Computed values

formula	symmetry	case	theory	remark	Voronoi atomic spin population ρ [electrons]
4H-SiC	-	aluminum-on-silicon substitution next to a fluorine-on-carbon substitution, 4H polytype, charge +1, spin 1/2, on the hexagonal site of Si and the quasi-cubic site of C, about Cs symmetry, nucleus: F with 1 Si at 1.77 Å and 1 Al at 1.95 Å, part of the defect, 2.48 Å from the atom with the most spin	r2SCAN on HSE06 geometries	this charge is never the stable one	0.121
monoclinic HfO2	P21/c	carbon-on-oxygen substitution next to a sulfur-on-oxygen substitution, charge +1, spin 1/2, on the O site with 3 Hf at a mean 2.08 Å and the O site with 3 Hf at a mean 2.08 Å, about C1 symmetry, nucleus: Hf with 6 O at 2.04 to 2.23 Å and 1 C at 2.37 Å, 2.37 Å from the atom with the most spin	r2SCAN on HSE06 geometries	-	0.041
HfZrO4	Pc	silicon-on-hafnium substitution next to a strontium-on-hafnium substitution, polar orthorhombic phase, Hf and Zr in alternate (001) planes, charge -1, spin 1/2, about C1 symmetry, nucleus: Hf with 7 O at 2.07 to 2.21 Å, 2.14 Å from the atom with the most spin	r2SCAN on HSE06 geometries	this charge is never the stable one	-0.008
cubic diamond (C)	-	substitutional gold, charge -2, spin 1/2, about Cs symmetry, nucleus: C with 3 C at 1.47 to 1.50 Å and 1 Au at 1.91 Å, 3.07 Å from the atom with the most spin, mean of 2 alike	r2SCAN on HSE06 geometries	-	0.054